Computed values

* tetragonal BaTiO3 (P4mm), -0.8% biaxial strain in the (110) plane: PBEsol0 calculated band gap 3.90 eV [measured: BaTiO3 (P4mm): band gap 3.3 eV (n-type)]